First-principles data

RPBE-D3(0) on r2SCAN+rVV10 geometries gives one N$_2$ molecule on free-standing graphene with a six-atom pore (one ring) (at the transition state for passing through) (remark: a lower path may be missing; the gas bonds to the opening on its way, and may stay there; the molecule can also react with the sheet) a largest antiparallel atomic moment, magnitude in the PAW sphere of 0.54 μ_B and a maximum local moment magnitude, PAW-sphere integrated of 0.54 μ_B.

r2SCAN+rVV10 gives one N atom on free-standing graphene with a divacancy whose 4 rim atoms each carry one H (where it lands) (remark: an electronic state is unsure) a largest antiparallel atomic moment, magnitude in the PAW sphere of 0.16 μ_B and a maximum local moment magnitude, PAW-sphere integrated of 0.56 μ_B.